First-principles data

We ran binary-encounter-Bethe (BEB) theory on Hartree-Fock orbitals with an ωB97M-V threshold on gaseous SbF (name: antimony monofluoride) (remark: not checked against measurements) and found that its electron-impact total ionization cross section (TICS) at 70 eV is 5.36 Å², its electron-impact total ionization cross section (TICS) at 100 eV is 5.11 Å², its electron-impact total ionization cross section (TICS) at 200 eV is 3.99 Å², its electron-impact total ionization cross section (TICS) at 500 eV is 2.35 Å² and its electron-impact total ionization cross section (TICS) at 1000 eV is 1.43 Å². When an O atom (in ClMoO2; bonded to Mo, and to La of the surface; one of 2 alike) of the adsorbed product of the step MoO2Cl2 → MoO2Cl* + Cl* on clean h-La<sub>2</sub>O<sub>3</sub>(0001) surface (surface concentration Γ = 0.83 nm⁻²) is calculated with PBEsol ΔSCF on r²SCAN+rVV10 geometries (remark: its lab check passed, but had no case like this; the product may have lower forms; a little less sure, as it converged slowly), the O 1s XPS peak position on a binding-energy scale zeroed at the adsorbate-free surface's vacuum level and calibrated with one measured line is 534.45 eV.